Computed values

Calculations on a slab model of the tetragonal Hf0.5Zr0.5O2 (112) surface (P42/nmc, free-standing, 16 cation layers) (Miller indices referred to a 3.6 × 3.6 × 5.2 Å cell, alternating Hf and Zr planes, clean surface) with r2SCAN+rVV10 (remark: not checked against measurements; it may have no barrier to the lower form; only metastable) yield an average cation Bader charge in cation layer 1 from the surface (averaged over both surfaces) of 2.60 e, an average cation Bader charge in cation layer 2 from the surface (averaged over both surfaces) of 2.64 e, an average cation Bader charge in cation layer 3 from the surface (averaged over both surfaces) of 2.68 e, an average cation Bader charge in cation layer 4 from the surface (averaged over both surfaces) of 2.67 e, an average cation Bader charge in cation layer 5 from the surface (averaged over both surfaces) of 2.68 e and an average cation Bader charge in cation layer 6 from the surface (averaged over both surfaces) of 2.68 e. With r2SCAN+rVV10, we obtain for a free-standing (110) slab of polar orthorhombic (Pca21) ZrO2 with 8 cation layers (c as the polar axis, uptake of 3 H2O per surface in a 37 Å² cell) (remark: not checked against measurements) an average cation Bader charge in cation layer 1 from the surface (averaged over both surfaces) of 2.70 e, an average cation Bader charge in cation layer 2 from the surface (averaged over both surfaces) of 2.68 e, an average cation Bader charge in cation layer 3 from the surface (averaged over both surfaces) of 2.68 e and an average cation Bader charge in cation layer 4 from the surface (averaged over both surfaces) of 2.68 e.